We ran MACE-MPA-0 (machine-learned potential) on ordered Mg₀.₅Cd₀.₅S₀.₅Se₀.₅ [P3m1, No. 156] (under an applied pressure of 3 GPa) and found that its average volume per atom is 25 Å3/atom. When the hafnium lead arsenide Hf₂PbAs₃ [P4̄m2, No. 115] is calculated with HSE06 hybrid DFT, the average volume per atom is 21 Å3/atom. When TaAu₅ intermetallic [C2/m, No. 12] (under an applied pressure of 12 GPa) is calculated with DFT (PBEsol), the average volume per atom is 16 Å3/atom. When La₂Rh₂Ag intermetallic [P2/m, No. 10] (-1.2% (001) biaxial strain) is calculated with r2SCAN meta-GGA, the average volume per atom is 23 Å3/atom.